First-principles data

When F at the O position in wurtzite ZnO (net charge +1 per defect, number density 1 x 10^20/cm^3, scattering by free charge carriers excluded) is calculated with PBEsol (partly with r²SCAN force constants) + T-matrix and Boltzmann transport (remark: the same calculation in r2SCAN missed its lab check on dopants that give free carriers; the defect's scattering is probably a little low), the mean defect scattering rate of 1.5 THz phonons is 0.64 ns⁻¹, the mean defect scattering rate of 2 THz phonons is 3.9 ns⁻¹, the mean defect scattering rate of 3 THz phonons is 31 ns⁻¹ and the mean defect scattering rate of 4 THz phonons is 23 ns⁻¹.
When the wet-etch reaction in which liquid water breaks the Si-Si bond of silicon modeled as a Si(OH)3-SiH3 cluster (no further explicit waters, etchant at 1 mol/L, direct path with no adduct) is calculated with PBE0-D3(BJ)/SMD//B3LYP-D4 (remark: this method missed its lab check; the change with temperature is unreliable), the log₁₀(k_TST/s⁻¹) per bond (pure H₂O, 80 °C) is -9.8 and the log₁₀(k_TST/s⁻¹) per bond (pure H₂O, 160 °C) is -6.4.
We ran optB88-vdW//rev-vdW-DF2 on the elementary step Al(N(CH3)2)2* + ScBr3* → Al(N(CH3)2)2Br* + ScBr2* on Al3Sc(111) with mixed Al/Sc termination (remark: this method puts whole depositions too far uphill) and found that its energy change of the surface reaction, each species adsorbed on its own is 0.69 eV.
We ran r²SCAN with semicore states on an O atom (bonded to 1 In and 2 Ga at 1.84 to 2.16 Å) in amorphous ternary oxide containing indium and gallium in a mole ratio of 1 to 1 (quenched structure 4, no defects) (remark: such values missed their lab check; a learned potential made the glass) and found that its ¹⁷O quadrupolar coupling constant C_Q is 3.97 MHz.
We ran B2GP-PLYP-D3(BJ)//ωB97X-D3(BJ) on gaseous Sn(OMe)2 (name: dimethoxotin) (remark: not checked against measurements) and found that its ionization energy without geometry relaxation is 9.48 eV, its adiabatic ionization energy (AIE) including structural rearrangement of the cation is 8.35 eV, its electron affinity at the fixed neutral geometry is 0.29 eV, its adiabatic electron affinity EA_ad is 0.61 eV and its vertical detachment energy of the anion is 0.99 eV.
We ran ωB97M-V//r²SCAN+rVV10 on the etch step *Hf + *OH + HBr(g) → *Hf-Br + H2O(g) (HBr turning OH into H2O) on amorphous HfO2 with 6.7 OH per nm² (1.19 nm² cell) (remark: not checked against measurements; one patch of a glass that a learned potential made) and found that its initial-state adsorption energy E_ads (negative values indicate binding) is -0.52 eV, its reaction energy from the separated reactants to the separated products is -0.65 eV, its E_rxn at the best site found, isolated reactants to isolated products is -0.76 eV, its ΔE_rxn (separated reactants → adsorbed products, before desorption) is -1.21 eV and its desorption energy (E_des) of the gas-phase product is 0.57 eV.
When orthorhombic NiNbB2 (Pnma) (r2SCAN-relaxed structure, b < a < c) is calculated with r²SCAN+SOC + Boltzmann transport with a constant mean free path (remark: not checked against measurements), the transverse orbital magnetoresistance Δρ/ρ at Bλ = 100 T nm (averaged over three axes) is 3.1 %, the transverse orbital magnetoresistance Δρ/ρ at Bλ = 1000 T nm (averaged over three axes) is 70 %, the three-axis-averaged longitudinal orbital magnetoresistance at Bλ = 100 T·nm is 0.59 % and the three-axis-averaged longitudinal orbital magnetoresistance at Bλ = 1000 T·nm is 9.1 %.
When InGaZnO4 (R3m) with Zr on 4% of the Ga sites (4.9×10²⁰ cm⁻³) (crystal with Ga and Zn in separate layers, periodic array of neutral dopants, at the undoped r2SCAN lattice, no spin-orbit coupling) is calculated with TASK on r²SCAN geometries (remark: not checked against measurements), the root-mean-square matrix element for electron scattering by dopants, multiplied by the cell volume, at wavevector transfer 0.50 Å⁻¹ and 0.80 eV from the band edge is 20 eV Å³.
We ran LAK ΔSCF on r²SCAN geometries on an O atom (neighbours Zn at 1.99 Å (which has 4 O), Zn at 2.08 Å (4 O), In at 2.10 Å (5 O), In at 2.19 Å (6 O)) in InGaZnO4 (amorphous, low density, 5.24 g/cm³) (quenched structure 6, no defects) (remark: not checked against measurements; a learned potential made the glass) and found that its EB(O 1s) − ⟨EB(O 1s, defect-free film)⟩ is -0.10 eV.
We ran HSE06 ΔSCF on r²SCAN+rVV10 geometries on a C atom (in CH3; bonded to 3 H, and to Si of the surface) of reacted AlMe2Cl (split into CH3AlCl2 (with Cl from the slab, with no bond to the surface) and CH3 (on Si)) on dimerized Si(100) (2×1) with a monolayer of Cl, one on each dimer atom (0.85 nm⁻² coverage) (remark: its lab check passed, but had no case like this; other products may be lower) and found that its binding energy Eb of the carbon 1s level with respect to the vacuum level of the surface without adsorbates (calibrated to one measured line) is 289.50 eV.
We ran r²SCAN+rVV10 on a pseudomorphic Mo overlayer on clean cubic TaN(100) (remark: this method missed its lab check on wetting; depends on the slab's thickness, as the crystal is unstable; includes a change of the substrate itself; a soft, vacancy-free slab, unlike the real crystal; the slab's layers can slide, which moves energies by 0.2 eV) and found that its energy change per atom on transferring metal from its unstrained bulk to monolayer 2 is -0.56 eV.
When the decomposition of surface-bound CHCH2CHC to surface-bound CCH2CHC and hydrogen adatom on Rh(211) is calculated with harmonic transition-state theory on r²SCAN+rVV10//rev-vdW-DF2 (remark: the same calculation in rev-vdW-DF2 missed its lab check on barriers; the slab's lower magnetic state isn't used), the log10(kf/s⁻¹) at 200 °C is 9.5, the log10(kf/s⁻¹) at 300 °C is 10.2, the log10(kf/s⁻¹) at 400 °C is 10.7 and the log10 kb (s⁻¹ per site, unit coverages) at 300 °C is 4.0.